formula  symmetry  theory  remark  result
CaCrH5  Pnma  DFT (r2SCAN)  -  formation energy per atom -0.35 eV/atom
CaYbAg2Bi2 intermetallic  P3m1  hybrid DFT (HSE06)  -  calculated direct gap E_g^dir 0.11 eV; calculated electronic band gap E_g with SOC included 0.00 eV
FrV(SO4)2  P-3  r2SCAN+U  -  Curie temperature T_C 2.1 K; mean-field estimate of the ordering temperature 4.4 K; paramagnetic Curie–Weiss temperature 4.4 K; spin wave (SW) bandwidth W_SW 1.7 meV
titanium osmium platinum antimonide Ti2OsPtSb2  I-42d  DFT (r2SCAN)  -  volume per atom 19.6 A^3/atom
C9H10Br3NO  P-1  r2SCAN+rVV10  -  modulus of the nitrogen nuclear quadrupole coupling e²Qq/h 5.04 MHz; highest nuclear quadrupole resonance frequency of nitrogen 3.87 MHz
ScMg2Ag8 intermetallic  C2/m  DFT (r2SCAN)  -  hyperbolic window width 0.00 eV; interband ε_2 averaged over 800–2500 nm 47
Y3Au4Ga4  Immm  DFT (r2SCAN)  -  product of resistivity and electron mean free path along the least favourable axis 56.4 ×10⁻¹⁶ Ω m²
orthorhombic MgSnN2  -  DFT (r2SCAN)  -  E(VB) − E(VB−1) 0.02 eV
LuNiAl intermetallic  P-62m  DFT (r2SCAN)  -  perceptual lightness L* 78; CIE 1976 a* coordinate -4; CIE 1976 b* coordinate -1; CIELAB chroma C* 4
KYO2  P63/mmc  hybrid DFT (HSE06)  -  calculated direct gap E_g^dir 5.75 eV; calculated electronic band gap E_g with SOC included 5.73 eV
magnesium rhodium germanide MgRh2Ge  Fm-3m  DFT (r2SCAN)  -  Rh 4d orbital occupancy per atom 8.6; Rh 4d-band center vs. E_F (occupied states) -3.24 eV; Ge 4s orbital occupancy per atom 1.4; Ge 4s-band center vs. E_F (occupied states) -10.37 eV; Ge 4p orbital occupancy per atom 3.0; Ge 4p-band center vs. E_F (occupied states) -5.00 eV
vanadium iron phosphide VFeP  P2_1/m  DFT (r2SCAN)  -  average volume of vanadium atoms by Bader partitioning 9.4 Å3; average volume of iron atoms by Bader partitioning 10.3 Å3; average volume of phosphorus atoms by Bader partitioning 14.7 Å3
Ag2Ga5 intermetallic  C2/m  DFT (r2SCAN)  -  formation energy per atom 0.11 eV/atom
Co3Ni2Pt4 intermetallic  C2/m  DFT (r2SCAN)  -  average volume of cobalt atoms by Bader partitioning 10.1 Å3; average volume of nickel atoms by Bader partitioning 10.2 Å3; average volume of platinum atoms by Bader partitioning 16.6 Å3
NbCoRuIr intermetallic  Pmmm  DFT (r2SCAN)  -  log-log slope of magnetic moment versus volume 3.42; bulk modulus (K) 255 GPa
gallium aluminum telluride GaAl2Te3  C2/m  r2SCAN+SOC  -  hole-band spin splitting 0.00 meV; spin-splitting coefficient α_VB 0.00 eV Å; conduction-band spin splitting 0.00 meV; coefficient α of the linear-in-k spin splitting in the conduction band 0.00 eV Å
SrCoSbO5  C2/c  r2SCAN+U  -  Néel temperature 46 K; mean-field estimate of the ordering temperature 67 K; paramagnetic Curie–Weiss temperature -76 K; spin wave (SW) bandwidth W_SW 9.2 meV; largest spin-wave velocity 6.3 km s⁻¹; spin-wave velocity along the slowest direction 2.3 km s⁻¹
Sc3IrZn3Ge2  P-62m  DFT (r2SCAN)  -  λ at the reflectance dip 530 nm; reflectance at the dip 40 %
Ca2Ga  Pnma  DFT (r2SCAN)  -  perceptual lightness L* 80; CIE 1976 a* coordinate -2; CIE 1976 b* coordinate -2; CIELAB chroma C* 3
LiLa2Ge4Si2  Cmmm  DFT (r2SCAN)  -  Ge 4p orbital occupancy per atom 2.6; Ge 4p-band center vs. E_F (occupied states) -2.88 eV; Si 3p orbital occupancy per atom 2.8; Si 3p-band center vs. E_F (occupied states) -2.54 eV
Sr2Pd4AuGa3  P-4m2  DFT (r2SCAN)  -  ε_1 at 633 nm -9.2; imaginary part of the relative permittivity at 633 nm 10
barium gallium silicide Ba2Ga3Si2  C2/m  DFT (r2SCAN)  -  Im ε_inter at ħω = 0.5 eV 23; Im ε_inter at ħω = 0.75 eV 16; Im ε_inter at ħω = 1 eV 18; Im ε_inter at ħω = 1.25 eV 19; Im ε_inter at ħω = 1.5 eV 19; Im ε_inter at ħω = 2 eV 19
HfPd5Zn4 intermetallic  P4/mmm  DFT (r2SCAN)  elastically unstable  elastic tensor component C11 148 GPa; elastic tensor component C12 169 GPa; elastic tensor component C13 144 GPa; elastic tensor component C33 213 GPa; elastic tensor component C44 77.5 GPa; elastic tensor component C66 77.0 GPa
strontium gold chromium telluride SrAuCrTe3  P2_1/m  r2SCAN+rVV10  -  log-log slope of magnetic moment versus volume 0.43; bulk modulus (K) 41.0 GPa
cadmium indium bromide CdIn2Br4  Pbam  r2SCAN+SOC  -  bandgap (r2SCAN, SOC included) 2.12 eV
tantalum palladium telluride Ta2PdTe5  Cmcm  r2SCAN+rVV10  -  plasma frequency ω_p 0.86 eV; Fermi velocity v_F (rms) 2.57 ×10⁵ m/s; electrical resistivity times electron MFP 192 ×10⁻¹⁶ Ω m²; minimum plasma frequency 0.51 eV; maximum plasma frequency 1.29 eV; product of resistivity and electron mean free path along the most favourable axis 97.0 ×10⁻¹⁶ Ω m²
Sr4Mg3 intermetallic  I4/mmm  DFT (r2SCAN)  -  modulus of rigidity 11.1 GPa; modulus of elasticity in tension 27.6 GPa; negative ratio of transverse to axial strain 0.24; mass per unit volume 2.50 g/cm3; bulk modulus (K) 17.7 GPa; universal elastic anisotropy index 0.54
Ni3Zn2Sn2 intermetallic  R3m  DFT (r2SCAN)  -  Ni-3d N(E_F) per eV per Ni atom 0.58; Zn-3d N(E_F) per eV per Zn atom 0.011; Sn-5s N(E_F) per eV per Sn atom 0.073; Sn-5p N(E_F) per eV per Sn atom 0.44
magnesium cobalt ruthenium germanide MgCoRuGe  F-43m  DFT (r2SCAN)  -  C_abs/V of a small sphere in water (400–700 nm) 19 μm²/μm³; C_abs/V of a small sphere in water (700–1350 nm) 5.5 μm²/μm³
C13H18N4S  P-1  r2SCAN+rVV10  -  electron DOS mass m_de 16 mₑ; effective density of states for electrons at T = 300 K 1.6e+21 cm⁻³; energy difference between the first and second conduction bands 0.00 eV; effective mass (holes) 22 mₑ; m_dh* 15 mₑ; valence-band effective DOS at 300 K 1.5e+21 cm⁻³
Mg3Ir4Al7 intermetallic  C2/m  DFT (r2SCAN)  -  ε_1 at 633 nm -1.1; imaginary part of the relative permittivity at 633 nm 11
manganese iron sulfide Mn2FeS4  Imma  r2SCAN+SOC  -  magnetization due to electron spin 0.36 T